compound	symmetry	system	functional	remark	result
bixbyite lanthanum sesquioxide	-	O-site S, under the most favourable growth conditions for the dopant, Δμ_S = -5.02 eV and Δμ_O = -6.12 eV relative to the elemental phases	r2SCAN with HSE06 band edges	not checked against measurements	defect formation energy of the +3 charge state for E_F at the valence band edge -1.92 eV; defect formation energy of the +2 charge state for E_F at the valence band edge -1.50 eV; defect formation energy of the +1 charge state for E_F at the valence band edge 0.62 eV; defect formation energy of the 0 charge state for E_F at the valence band edge 1.91 eV; defect formation energy of the -1 charge state for E_F at the valence band edge 6.37 eV; formation energy (E_F = E_g/2) 1.91 eV
HfZrO4 (hafnium zirconate)	Cmmm, #65	Zr-site Ce, under the most favourable growth conditions for the dopant, Δμ_Ce = -8.97 eV and Δμ_Zr = -9.04 eV relative to the elemental phases	r2SCAN with HSE06 band edges	the host itself is unstable; the chemical potentials are unsure; not checked against measurements	defect formation energy of the 0 charge state for E_F at the valence band edge 0.81 eV; defect formation energy of the -1 charge state for E_F at the valence band edge 4.40 eV; formation energy (E_F = E_g/2) 0.81 eV
sphalerite (zinc monosulfide)	-	O interstitial, at the chemical-potential limit giving the lowest formation energy, Δμ(O) = -1.85 eV (elemental reference)	r2SCAN with HSE06 band edges	a lower state may be missing; not checked against measurements	defect formation energy of the +1 charge state for E_F at the valence band edge 1.67 eV; defect formation energy of the 0 charge state for E_F at the valence band edge 2.17 eV; defect formation energy of the -1 charge state for E_F at the valence band edge 5.05 eV; defect formation energy of the -2 charge state for E_F at the valence band edge 6.64 eV; formation energy (E_F = E_g/2) 2.17 eV
cubic strontium titanium trioxide	Pm-3m, #221	Sr-site Pt, under the most favourable growth conditions for the dopant, Δμ_Pt = 0 eV and Δμ_Sr = -6.15 eV relative to the elemental phases	r2SCAN with HSE06 band edges	not checked against measurements	defect formation energy of the +5 charge state for E_F at the valence band edge -3.43 eV; defect formation energy of the +3 charge state for E_F at the valence band edge -0.66 eV; defect formation energy of the +2 charge state for E_F at the valence band edge -0.33 eV; defect formation energy of the +1 charge state for E_F at the valence band edge 0.32 eV; defect formation energy of the 0 charge state for E_F at the valence band edge 1.90 eV; formation energy (E_F = E_g/2) 1.90 eV
rutile MgF2	P42/mnm	Er on Mg's site, with chemical potentials relative to the elements of 0 eV for Er and 0 eV for Mg	r2SCAN with HSE06 band edges	the guest's 4f shell is frozen; not checked against measurements	defect formation energy of the +1 charge state for E_F at the valence band edge -6.39 eV; formation energy (E_F = E_g/2) -1.66 eV
Pb2ZrTiO6 (lead zirconate titanate 50/50)	R3m, #160	Ti-site Pd, under the most favourable growth conditions for the dopant, Δμ_Pd = -0.15 eV and Δμ_Ti = -8.05 eV relative to the elemental phases	r2SCAN with HSE06 band edges	not checked against measurements	defect formation energy of the 0 charge state for E_F at the valence band edge 1.11 eV; defect formation energy of the -1 charge state for E_F at the valence band edge 3.13 eV; defect formation energy of the -2 charge state for E_F at the valence band edge 5.25 eV; defect formation energy of the -3 charge state for E_F at the valence band edge 7.99 eV; defect formation energy of the -4 charge state for E_F at the valence band edge 10.26 eV; formation energy (E_F = E_g/2) 1.11 eV
Zn2SnO4	P4122	Mg on Zn's site, on the 4a site with 6 O neighbours at a mean 2.13 Å, in the growth that favours it most, with chemical potentials relative to the elements of -4.95 eV for Mg and -2.18 eV for Zn	r2SCAN with HSE06 band edges	not checked against measurements	defect formation energy of the 0 charge state for E_F at the valence band edge -0.11 eV; formation energy (E_F = E_g/2) -0.11 eV
luzonite Ga3AlAs4	P-43m, #215	Ga-site Ta, ordered alloy, under the most favorable growth conditions for the defect, Δμ_Ta = -0.51 eV and Δμ_Ga = -0.14 eV relative to the elemental phases	r2SCAN with HSE06 band edges	not checked against measurements	defect formation energy of the +2 charge state for E_F at the valence band edge 1.71 eV; defect formation energy of the +1 charge state for E_F at the valence band edge 1.96 eV; defect formation energy of the 0 charge state for E_F at the valence band edge 2.68 eV; defect formation energy of the -1 charge state for E_F at the valence band edge 4.59 eV; defect formation energy of the -2 charge state for E_F at the valence band edge 6.63 eV; formation energy (E_F = E_g/2) 2.68 eV
Zn4SeS3	P-43m, #215	Se-site Cl, ordered alloy, under the most favorable growth conditions for the defect, Δμ_Cl = -2.07 eV and Δμ_Se = -1.7 eV relative to the elemental phases	r2SCAN with HSE06 band edges + a hydrogenic model with r2SCAN's band mass	not checked against measurements	defect formation energy of the 0 charge state for E_F at the valence band edge 1.68 eV
WO3 (tungstia)	P2_1/c, #14	W-site Sr, under the most favourable growth conditions for the dopant, Δμ_Sr = -6.95 eV and Δμ_W = -5.96 eV relative to the elemental phases	r2SCAN with HSE06 band edges	not converged with the cell's size; not checked against measurements	defect formation energy of the -2 charge state for E_F at the valence band edge 10.46 eV; defect formation energy of the -3 charge state for E_F at the valence band edge 12.97 eV; defect formation energy of the -4 charge state for E_F at the valence band edge 14.38 eV; formation energy (E_F = E_g/2) 7.31 eV
magnesium aluminium oxide spinel	-	Al-site P, under the most favourable growth conditions for the dopant, Δμ_P = 0 eV and Δμ_Al = -2.77 eV relative to the elemental phases	r2SCAN with HSE06 band edges	not checked against measurements	defect formation energy of the +2 charge state for E_F at the valence band edge -4.83 eV; defect formation energy of the +1 charge state for E_F at the valence band edge 0.31 eV; defect formation energy of the 0 charge state for E_F at the valence band edge 4.46 eV; formation energy (E_F = E_g/2) 2.36 eV
ferroelectric LiNbO3	R3c	interstitial Ag, in the growth that favours it most, with chemical potentials relative to the elements of 0 eV for Ag	r2SCAN with HSE06 band edges	a lower state may be missing; an unsure finite-size correction; the guest may have taken a host atom's site; not checked against measurements	defect formation energy of the +5 charge state for E_F at the valence band edge -6.84 eV; defect formation energy of the +4 charge state for E_F at the valence band edge -5.75 eV
GaAl3P4	P-43m, #215	Ga-site Bi, ordered alloy, under the most favorable growth conditions for the defect, Δμ_Bi = 0 eV and Δμ_Ga = -1.05 eV relative to the elemental phases	r2SCAN with HSE06 band edges	the defect may not keep this charge in a larger cell; not checked against measurements	defect formation energy of the -1 charge state for E_F at the valence band edge 4.40 eV
MgZn7Se8	F-43m, #216	Mg-site Sb, ordered alloy, under the most favorable growth conditions for the defect, Δμ_Sb = 0 eV and Δμ_Mg = -2.46 eV relative to the elemental phases	r2SCAN with HSE06 band edges	an unsure finite-size correction; not checked against measurements	defect formation energy of the +3 charge state for E_F at the valence band edge -0.24 eV
Al2SbAs	P-4m2	Hf on Al's site, an ordered alloy, in the growth that favours it most, with chemical potentials relative to the elements of -1.61 eV for Hf and -0.48 eV for Al	r2SCAN+rVV10 with HSE06 band edges + a polaron self-interaction correction	not checked against measurements	defect formation energy of the 0 charge state for E_F at the valence band edge 2.46 eV
cubic aluminum monophosphide	-	P-site Br, under the most favourable growth conditions for the dopant, Δμ_Br = -1.67 eV and Δμ_P = -1.49 eV relative to the elemental phases	r2SCAN with HSE06 band edges	not checked against measurements	defect formation energy of the +2 charge state for E_F at the valence band edge -1.00 eV; defect formation energy of the +1 charge state for E_F at the valence band edge 0.90 eV; defect formation energy of the 0 charge state for E_F at the valence band edge 3.01 eV; formation energy (E_F = E_g/2) 1.29 eV
GeAsSe	Pnna, #52	Se-site Cl, under the most favourable growth conditions for the dopant, Δμ_Cl = -1.43 eV and Δμ_Se = -0.5 eV relative to the elemental phases	r2SCAN+rVV10 with HSE06 band edges	not checked against measurements	defect formation energy of the -3 charge state for E_F at the valence band edge 7.45 eV
rutile titanium(IV) oxide	P4_2/mnm, #136	Cl interstitial, at the chemical-potential limit giving the lowest formation energy, Δμ(Cl) = -1.2 eV (elemental reference)	r2SCAN with HSE06 band edges	a lower state may be missing; not checked against measurements	defect formation energy of the +4 charge state for E_F at the valence band edge 0.38 eV; defect formation energy of the +3 charge state for E_F at the valence band edge 1.20 eV
Ge4SeS3	P-1, #2	S-site Sb, chemically ordered alloy, 2i position with 3 germanium neighbours averaging 2.44 Å away, growth most favourable to incorporation there, antimony and sulfur chemical potentials of 0 and -0.6 eV with respect to their elemental values	r2SCAN+rVV10 with HSE06 band edges	not checked against measurements	defect formation energy of the +1 charge state for E_F at the valence band edge 1.19 eV; defect formation energy of the 0 charge state for E_F at the valence band edge 1.51 eV; defect formation energy of the -1 charge state for E_F at the valence band edge 1.77 eV; formation energy (E_F = E_g/2) 0.97 eV
Al4Sb3As	P-43m, #215	As-site Sn, ordered alloy, under the most favorable growth conditions for the defect, Δμ_Sn = 0 eV and Δμ_As = -1.22 eV relative to the elemental phases	r2SCAN+rVV10 with HSE06 band edges	the defect may not keep this charge in a larger cell; not checked against measurements	defect formation energy of the +2 charge state for E_F at the valence band edge 1.81 eV; defect formation energy of the +1 charge state for E_F at the valence band edge 1.17 eV
zinc-blende gallium monophosphide	-	Au interstitial, at the chemical-potential limit giving the lowest formation energy, Δμ(Au) = 0 eV (elemental reference)	r2SCAN with HSE06 band edges	a lower state may be missing; not checked against measurements	defect formation energy of the +1 charge state for E_F at the valence band edge 2.04 eV; defect formation energy of the 0 charge state for E_F at the valence band edge 3.51 eV; defect formation energy of the -1 charge state for E_F at the valence band edge 5.01 eV; formation energy (E_F = E_g/2) 3.17 eV
indium monoantimonide-I	-	C interstitial, at the chemical-potential limit giving the lowest formation energy, Δμ(C) = 0 eV (elemental reference)	r2SCAN+rVV10 with HSE06 band edges	an unsure finite-size correction; a lower state may be missing; not checked against measurements	defect formation energy of the 0 charge state for E_F at the valence band edge 4.79 eV; defect formation energy of the -1 charge state for E_F at the valence band edge 5.76 eV
YAG (Y3Al5O12)	Ia-3d	Ir on Y's site, in the growth that favours it most, with chemical potentials relative to the elements of 0 eV for Ir and -7.94 eV for Y	r2SCAN with HSE06 band edges	an unsure finite-size correction; not checked against measurements	defect formation energy of the +3 charge state for E_F at the valence band edge -1.68 eV
Al8SbAs7	F-43m, #216	Al-site Ta, ordered alloy, 16e site, CN = 4 (As), mean bond 2.48 Å, Ta at -0.38 eV and Al at -0.37 eV relative to their elemental phases, under the growth that favours the defect most	r2SCAN with HSE06 band edges	not checked against measurements	defect formation energy of the +2 charge state for E_F at the valence band edge 1.61 eV; defect formation energy of the +1 charge state for E_F at the valence band edge 1.91 eV; defect formation energy of the 0 charge state for E_F at the valence band edge 2.68 eV; formation energy (E_F = E_g/2) 2.68 eV